bare RuAl(110), surface Ru atom (bonded to H, 6 Al and 4 Ru, and to Si of the adsorbate; 0.1 Å above the adsorbate-free surface's top heavy atom; one of 2 alike) beside reacted SiH3Cl (split into SiH (on Ru), 2 × H (on Ru) and Cl (on Al and Ru)), coverage 1.00 per nm² | r²SCAN on r²SCAN+rVV10 geometries (remark: other products may be lower) | Bader effective charge of ruthenium in the ground state: -1.86 e | atoms-in-molecules (AIM) charge on Ru with the core vacancy present and its charge counted: -1.71 e
loss of one H atom from adsorbed CH$_{2}$CHCHC to the surface, forming CHCHCHC* and H*, on Al-terminated Al$_{3}$Ti(110) | RPBE//rev-vdW-DF2 (remark: not checked against measurements) | reaction energy relative to isolated adsorbed species, without coadsorbate interactions: 0.11 eV
tetragonal (P42/nmc) ZrO2 with Y on 6.25% of the cation sites and compensating vacancies on 1.56% of the O sites, clamped to the polar phase's (111) plane at +3% biaxial strain, in its own lowest orientation, one quasi-random Zr30Y2O63 cell | r2SCAN (remark: the same calculation in r2SCAN+rVV10 missed its lab check; the tetragonal cell is distorted, and is tetragonal only on average) | direction-averaged clamped-strain static permittivity: 31.4 | clamped static out-of-plane κ for a fourfold axis about 55° to the film normal: 27.0 | smallest principal component of the clamped static dielectric tensor: 19.8 | intermediate principal static dielectric constant at constant strain: 32.0 | maximum principal static dielectric constant, strain-clamped: 42.5
amorphous Ta$_{2}$O$_{5}$ film surface with an areal OH density of 4.7/nm², HfCl4 adsorbed on a full inhibitor layer of acetic acid (bound by AcOH + OH* → C2H3O2* + H2O; 3.9 per nm²), at a gas pressure of 10 Pa, in a 1.27 nm² simulation cell | transition-state theory on rev-vdW-DF2//r²SCAN+rVV10 (remark: not checked against measurements; one patch of a glass that a learned potential made; the slab has a lower form; with estimated vibrations) | log10 of the equilibrium fractional coverage by the intact molecule at 250 °C, ignoring reactions: 0.0